DFT results

crystal; case; theory; remark; result
gas-phase dissociative ionization e⁻ + GeCl2(NEtMe) → GeCl2⁺ + NEtMe + 2 e⁻; -; PBE0-D3(BJ)//ωB97X-D3(BJ); not checked against measurements; thermochemical threshold at 0 K 11.26 eV
amorphous Al2O3 with 7.2 OH per nm²; "reaction O-H* + MoO2Cl2 → O-MoO2Cl* + HCl at a full inhibitor layer of butyl(dimethylamino)dimethylsilane (bound by SiMe2(nBu)(NMe2) + H* → SiC6H15* + C2H7N; 2.7 per nm²), less one molecule per cell,, 1.11 nm² cell, gas at 10 Pa"; transition-state theory on r2SCAN+rVV10; "not checked against measurements; one patch of a glass that a learned potential made; the reference layer relaxed to a lower form; the slab has a lower form; with estimated vibrations"; "log10 of the net rate per site in s⁻¹ at 250 °C, for this reaction in the absence of competing ones 0.9; log10 of the net rate per site in s⁻¹ at 400 °C, for this reaction in the absence of competing ones 0.4; log10 of the net rate per site in s⁻¹ at 550 °C, for this reaction in the absence of competing ones 0.2"